formula, symmetry, system, theory, remark, result
ordered Cd0.5Hg0.5S, "Pna2_1, #33", biaxially strained by -0.75% in the (001) plane, r2SCAN+SOC, -, hole mass (harmonic mean over directions) 0.336 m_e
Rb2LiPF6, Fm-3m, -, PBEsol, doubtful, hole mass (harmonic mean over directions) 2.521 m_e
C6H6N2OSe2, P21, on the lattice of C6H6N2OS2, AK13, -, hole mass (harmonic mean over directions) 2.993 m_e
C24H14N2O2S2, "P2_1/c, #14", -, HSEsol, doubtful, hole mass (harmonic mean over directions) 3.986 m_e
HfO3, "Cmcm, #63", -, MS0, doubtful, hole mass (harmonic mean over directions) 3.469 m_e
Sr2MgSe3, Immm, -, SCAN+rVV10, -, hole mass (harmonic mean over directions) 0.472 m_e
BeGePSb, "Cc, #9", -, SCAN, -, hole mass (harmonic mean over directions) 0.165 m_e
C4H10Se, "P2_1, #4", under 2 GPa pressure, r2SCAN+D3(BJ), -, hole mass (harmonic mean over directions) 3.154 m_e
LiTiRhPb, "F-43m, #216", -, rVV10, doubtful, hole mass (harmonic mean over directions) 0.994 m_e
Ag3CuS2, I41/a, -, mTASK, doubtful, hole mass (harmonic mean over directions) 0.762 m_e
BiSbTe3, -, "two-dimensional structure, +4% uniaxial strain along the shortest lattice vector, other dimensions fixed", PBEsol, -, "hole mass (harmonic mean over directions) 0.416 m_e; energy relative to the unstrained cell 8.570 meV/atom; uniaxial stress, positive in tension 2.183 N/m"
Ba2LaTaO6, C2/m, +1% uniaxial strain along [100], PBEsol, doubtful, hole mass (harmonic mean over directions) 1.500 m_e